compound, space group, case, method, remark, energy of substitution [eV]
rhombohedral Ba2LaTaO6, "R-3, #148", "selenium atom occupying an oxygen lattice site, 1 of 18 replaced", r²SCAN, -, 3.47
Fe3Co5, P4mm, "Mo substituting for Fe (site 1 of 3), 1 in 12", r²SCAN, -, 1.47
monoclinic Rb2Na2ThO4, "C2/m, #12", "lead atom occupying a sodium lattice site, 1 of 6 replaced", HSE, doubtful: it includes the strain energy of another functional's geometry, 1.55
TiNiSnS3, -, "As substituting for Sn in a sheet, 1 in 6", LDA, doubtful: it includes the strain energy of another functional's geometry, 0.34